Simulation summary

Crystal	Space group	Case	Theory	Remark	Result
Al<sub>2</sub>IrPt<sub>2</sub>	P-3m1	at 5 gigapascals	sX-LDA	-	density of states N(E) averaged over approximately E<sub>F</sub> ± 0.2 eV 0.143 states/eV per atom
C<sub>3</sub>Si<sub>2</sub>Ta	P3m1	-	MS2	-	density of states N(E) averaged over approximately E<sub>F</sub> ± 0.2 eV 0.388 states/eV per atom
Mo<sub>2</sub>NZr	Cmmm	-	rev-vdW-DF2	-	density of states N(E) averaged over approximately E<sub>F</sub> ± 0.2 eV 0.848 states/eV per atom; Fermi-surface average of v<sub>F</sub> 3.340 10⁵ m/s
FeSi	Pm-3m	-1% biaxial strain in the (111) plane	DFT-r2SCAN	-	density of states N(E) averaged over approximately E<sub>F</sub> ± 0.2 eV 0.274 states/eV per atom; strain energy per atom 2.749 meV atom⁻¹; mean in-plane stress σ<sub>∥</sub> (positive = tensile) -4.486 GPa
Ag<sub>2</sub>EuSi<sub>2</sub>	I4/mmm	-	DFT-r2SCAN	-	density of states N(E) averaged over approximately E<sub>F</sub> ± 0.2 eV 0.931 states/eV per atom; near-E<sub>F</sub> spin polarization 71.24 %; max. atomic spin moment m<sub>s</sub> 6.781 Bohr magnetons
F<sub>2</sub>Lu<sub>2</sub>Pb	R-3m	-	r2SCAN+rVV10	-	density of states N(E) averaged over approximately E<sub>F</sub> ± 0.2 eV 0.416 states/eV per atom
S<sub>2</sub>Te<sub>4</sub>Ti<sub>3</sub>	P3m1	-	r2SCAN+rVV10	doubtful: the average over energy may be far from the value at the Fermi level itself, and can even change the other way	density of states N(E) averaged over approximately E<sub>F</sub> ± 0.2 eV 0.405 states/eV per atom
Ir<sub>2</sub>Mn	Cmmm	uniaxial strain ε = +1.2% along [010]	BEEF-vdW	-	density of states N(E) averaged over approximately E<sub>F</sub> ± 0.2 eV 1.006 states/eV per atom; near-E<sub>F</sub> spin polarization 52.75 %; max. atomic spin moment m<sub>s</sub> 2.907 Bohr magnetons; strain energy per atom 1.800 meV atom⁻¹; longitudinal stress in uniaxial tension (+) or compression (−) 3.502 GPa
LaSnZn	I4/mmm	-	DFT-PBEsol	doubtful: the average over energy may be far from the value at the Fermi level itself, and can even change the other way	density of states N(E) averaged over approximately E<sub>F</sub> ± 0.2 eV 0.510 states/eV per atom
TaMo5	Cmmm	at 15 GPa	WC	-	density of states N(E) averaged over approximately E<sub>F</sub> ± 0.2 eV 0.496 states/eV per atom
Co<sub>5</sub>Ni	P4/mmm	-	optB88-vdW	-	density of states N(E) averaged over approximately E<sub>F</sub> ± 0.2 eV 1.165 states/eV per atom; near-E<sub>F</sub> spin polarization -73.91 %; max. atomic spin moment m<sub>s</sub> 1.641 Bohr magnetons
Pd<sub>5</sub>Pt	P4/mmm	constrained to the Pd<sub>5</sub>Ni lattice	DFT-HSE06	-	density of states N(E) averaged over approximately E<sub>F</sub> ± 0.2 eV 1.293 states/eV per atom
Hf<sub>3</sub>Si<sub>2</sub>	P4/mbm	-	LAK	-	density of states N(E) averaged over approximately E<sub>F</sub> ± 0.2 eV 0.553 states/eV per atom
BaIr<sub>2</sub>Sb<sub>2</sub>	I4/mmm	-	MS2	-	density of states N(E) averaged over approximately E<sub>F</sub> ± 0.2 eV 0.535 states/eV per atom
YMnPb	P63/mmc	on the lattice of ScMnPb	HISS	-	density of states N(E) averaged over approximately E<sub>F</sub> ± 0.2 eV 0.429 states/eV per atom; near-E<sub>F</sub> spin polarization -32.75 %; max. atomic spin moment m<sub>s</sub> 4.579 Bohr magnetons
Zr2N	Pnnm	-	rev-vdW-DF2	-	density of states N(E) averaged over approximately E<sub>F</sub> ± 0.2 eV 0.520 states/eV per atom
C<sub>4</sub>HfNb<sub>2</sub>Ti	P2/m	-	DFT-PBEsol	-	density of states N(E) averaged over approximately E<sub>F</sub> ± 0.2 eV 0.312 states/eV per atom; shear modulus (VRH average) 207.2 GPa; Young's modulus E in the Hill approximation 501.1 GPa; ν (Hill average) 0.209; v<sub>L</sub> (polycrystal) 8.073 km/s; polycrystalline shear wave velocity 4.894 km/s
CaFeMnGe2	I-4m2	-	DFT (LDA)	-	density of states N(E) averaged over approximately E<sub>F</sub> ± 0.2 eV 0.687 states/eV per atom; near-E<sub>F</sub> spin polarization -35.61 %; max. atomic spin moment m<sub>s</sub> 1.970 Bohr magnetons
TbRu2B2	I4/mmm	on the lattice of TbFe2B2	DFT-r2SCAN	doubtful: it relaxed to a cell whose proportions differ from the given one's by over 8%	density of states N(E) averaged over approximately E<sub>F</sub> ± 0.2 eV 1.251 states/eV per atom; near-E<sub>F</sub> spin polarization -44.85 %; max. atomic spin moment m<sub>s</sub> 6.140 Bohr magnetons
AgAlHfPd	F-43m	-	DFT-PBEsol	-	density of states N(E) averaged over approximately E<sub>F</sub> ± 0.2 eV 0.397 states/eV per atom; Fermi-surface average of v<sub>F</sub> 5.231 10⁵ m/s
PtSi<sub>3</sub>Ti<sub>4</sub>	Cmmm	-	DFT-r2SCAN	-	density of states N(E) averaged over approximately E<sub>F</sub> ± 0.2 eV 0.567 states/eV per atom
Co<sub>7</sub>Ga	Fm-3m	-	DFT-r2SCAN	-	density of states N(E) averaged over approximately E<sub>F</sub> ± 0.2 eV 0.752 states/eV per atom; near-E<sub>F</sub> spin polarization -66.94 %; max. atomic spin moment m<sub>s</sub> 1.917 Bohr magnetons
C<sub>2</sub>Hf	P6/mmm	constrained to the HfB<sub>2</sub> lattice	DFT-PBEsol	-	density of states N(E) averaged over approximately E<sub>F</sub> ± 0.2 eV 0.298 states/eV per atom; Fermi-surface average of v<sub>F</sub> 8.278 10⁵ m/s
TaRhRu	P63/mmc	-	DFT (LDA)	-	density of states N(E) averaged over approximately E<sub>F</sub> ± 0.2 eV 0.525 states/eV per atom
CaF2-type cobalt disilicide	-	+2.25% [110]/[001] shear strain	DFT-r2SCAN	-	density of states N(E) averaged over approximately E<sub>F</sub> ± 0.2 eV 0.327 states/eV per atom; Fermi-surface average of v<sub>F</sub> 7.732 10⁵ m/s; strain energy per atom 2.083 meV atom⁻¹; shear stress component 2.399 GPa
La2ZrTaGe2	Immm	-	BEEF-vdW	-	density of states N(E) averaged over approximately E<sub>F</sub> ± 0.2 eV 1.031 states/eV per atom
Al<sub>2</sub>FeIr<sub>2</sub>NiTi<sub>2</sub>	P-4m2	-	DFT-PBEsol	-	density of states N(E) averaged over approximately E<sub>F</sub> ± 0.2 eV 0.558 states/eV per atom; shear modulus (VRH average) 92.99 GPa; Young's modulus E in the Hill approximation 244.8 GPa; elastic constant C<sub>11</sub> 366.4 GPa; elastic constant C<sub>12</sub> 116.9 GPa; elastic constant C<sub>13</sub> 184.1 GPa
B<sub>2</sub>CoLaRu	I-4m2	-	mBEEF	-	density of states N(E) averaged over approximately E<sub>F</sub> ± 0.2 eV 0.260 states/eV per atom
IrO2	P42/mnm	-3% uniaxial strain along [001]	HSEsol+SOC	-	density of states N(E) averaged over approximately E<sub>F</sub> ± 0.2 eV 0.219 states/eV per atom
MgO<sub>6</sub>SrWY	Cm	-	vdW-DF-C09	-	density of states N(E) averaged over approximately E<sub>F</sub> ± 0.2 eV 0.522 states/eV per atom
CoNiPt<sub>4</sub>	P4/mmm	uniaxial strain ε = +1.5% along [100]	HISS	-	density of states N(E) averaged over approximately E<sub>F</sub> ± 0.2 eV 0.315 states/eV per atom; near-E<sub>F</sub> spin polarization -13.81 %; max. atomic spin moment m<sub>s</sub> 2.513 Bohr magnetons; strain energy per atom 3.087 meV atom⁻¹; longitudinal stress in uniaxial tension (+) or compression (−) 4.602 GPa
Mo<sub>5</sub>Sc	P4/mmm	-	TPSS	-	density of states N(E) averaged over approximately E<sub>F</sub> ± 0.2 eV 0.765 states/eV per atom